Simulation summary

At the r2SCAN+SOC level, a neutral native silicon interstitial (Si_{i}) in Zr5TaSi4 (P4/m) (30-atom supercell, elemental reference states) (remark: doubtful: it includes the strain energy of another functional's geometry) shows a defect formation enthalpy ΔHf of 0.59 eV.